DFT results

Crystal  Symmetry  System  Functional  Computed largest Eg near the Fermi energy [eV]  Computed energy gap between occupied and unoccupied states [eV]
InGa4P4As  Imm2  Ge substitutional on Ga (GeGa) (site 3 of 4), 1 in 12  r2SCAN+SOC  1.079  0.000